Simulation summary

r²SCAN+rVV10 gives TaB₂ (10-12) (P6/mmm) on an InGaSb₂ (001) (P-4m2) [zincblende (100)] substrate a closest atomic contact across the interface of 2.28 Å and an interfacial dipole energy of 0.0626 eV.